crystal	space group	case	functional	remark	result
Ca2Mg2CuP3	P6_3/mmc, no. 194	neutral vacant Ca site, 48-site supercell	hybrid DFT (HSE06)	doubtful: the k-mesh, or the interpolation on it, may be too coarse	calculated width of the largest electronic gap close to EF 0.383 eV; calculated energy gap between occupied and unoccupied states 0.000 eV; M_tot per cell 0.000 μ_B; max. atomic spin moment ms 0.000 μ_B
Ag2HgSnSe4	Pmn21	Mo substituting for Ag, 1 in 8	hybrid DFT (HSE06)	-	calculated width of the largest electronic gap close to EF 0.705 eV; calculated energy gap between occupied and unoccupied states 0.705 eV; M_tot per cell 1 μ_B; max. atomic spin moment ms 1.107 μ_B
Mg2Cd2SeTe3	Pmm2, no. 25	neutral vacant Cd site (next to 2 Se and 2 Te), 32-site supercell	hybrid DFT (HSE06)	-	calculated width of the largest electronic gap close to EF 2.157 eV; calculated energy gap between occupied and unoccupied states 2.157 eV; M_tot per cell 0.000 μ_B; max. atomic spin moment ms 0.000 μ_B
BaWO4	C2/c, no. 15	Ge substitutional on O, sublattice concentration 1/16	DFT (r2SCAN)	-	calculated width of the largest electronic gap close to EF 1.603 eV; calculated energy gap between occupied and unoccupied states 1.191 eV
Ga4Al4AsSb7	P1	-	r2SCAN+D3(BJ)	-	calculated width of the largest electronic gap close to EF 0.703 eV; calculated energy gap between occupied and unoccupied states 0.703 eV
Ra2TlTaO6	Fm-3m, no. 225	-	hybrid DFT (HSE06)	-	calculated width of the largest electronic gap close to EF 3.714 eV; calculated energy gap between occupied and unoccupied states 3.714 eV
SnGe2Si4	Imm2, no. 44	-	hybrid DFT (HSE06)	-	calculated width of the largest electronic gap close to EF 0.590 eV; calculated energy gap between occupied and unoccupied states 0.590 eV
PdO2F2	P-1, no. 2	neutral vacant F site (site 2 of 2), 30-site supercell	hybrid DFT (HSE06)	-	calculated width of the largest electronic gap close to EF 1.522 eV; calculated energy gap between occupied and unoccupied states 1.522 eV; M_tot per cell 1 μ_B; max. atomic spin moment ms 0.661 μ_B